Calculated properties

An O atom (in C4H8O; bonded to C, and to Si of the surface) of reacted butanal (turned into C4H9O2 (with OH from the slab, on Si)) on silanol-terminated SiO2 (α-cristobalite, (101) face) with 4.9 single ≡Si–OH sites per nm² (θ = 0.61 nm⁻²) was studied in PBEsol ΔSCF on r2SCAN+rVV10 geometries (remark: not checked against measurements; other products may be lower), where its core-level O 1s binding-energy shift (relative to O bonded to C in gaseous butanal) equals -0.48 eV. An O atom (bonded to 1 In and 3 Zn; 3.50 Å from the defect) at an O vacancy holding one H (charge +1; as H on metal; the missing O was bonded to 1 In, 1 Ga and 2 Zn; nearest metals Zn at 1.6 Å, In at 2.0 Å, Ga at 2.5 Å, Zn at 3.1 Å and Zn at 3.3 Å) in amorphous InGaZnO_x (In/Ga/Zn molar ratio 1/1/2) was studied in r2SCAN (remark: not checked against measurements; a learned potential made the glass; includes a lasting rearrangement of the glass; without the cell's charged background, about 0.2 eV higher per unit of positive charge; with the core hole its sign may differ), where its O 1s binding energy shift in the initial-state approximation, relative to the O mean in the pristine film equals -0.48 eV and its initial-state O 1s core-level binding energy shift relative to the same atom in the defect-free structure equals -0.34 eV.